formula & system & method & remark & VBM depth below vacuum [eV] \\
\hline
Ge3Sb6SeS2Te9 & sheet & DFT (LDA) & doubtful & 5.14 \\